{"compound": "CsCl-type uranium antimonide", "system": "(110)-oriented surface, t_film = 13.0 Å", "method": "rVV10", "magnetic moment [μB/atom]": 1.51}
{"compound": "Pb8Sc3Zr5", "space_group": "Cm", "method": "MS-B86bl", "N(E) within ~0.4 eV of E_F [states/eV per atom]": 0.503}